Simulation summary

r2SCAN meta-GGA predicts that chalcopyrite CaGeN2 has an incompressibility of 126 GPa.
DFT (PBE) gives KGaRuO4 (space group C2) a V/N of 17.3 Å³ per atom.
r2SCAN meta-GGA gives VMo9 (space group P4/m, No. 83) a V/N of 15.4 Å³ per atom.
r²SCAN+D4 predicts that NOI (space group C2/m) has a density ρ of 3.64 g/cm^3 and a ΔE vs. competing phases of 324 meV/atom.